Computed values

* C6Te2F12 (space group P21/c, no. 14): r2SCAN+rVV10 average volume per atom 13.7 Å^3/atom
* RbScCl3 (space group P63/mmc, no. 194): HSEsol density ρ 2.97 g/cc
* Hf2SiO6 (space group C2/c, no. 15): r2SCAN meta-GGA average volume per atom 11.7 Å^3/atom
* Gd2PdAuSe5 (space group P21/m): r2SCAN+rVV10 formation enthalpy -1.21 eV atom⁻¹
* Ru3B (space group P6322, no. 182): r2SCAN meta-GGA net spin moment 0.00 μB/atom
* cubic trihafnium tetranitride: r2SCAN meta-GGA formation enthalpy -1.79 eV atom⁻¹
* Fe3NbO6(21-1) (space group Cc, no. 9): r2SCAN meta-GGA (remark: may be polar) γ_surf 0.79 J/m^2
* Sc2Hf2Mn6NiAl (space group P-3m1, no. 164): r2SCAN meta-GGA calculated band gap 0.00 eV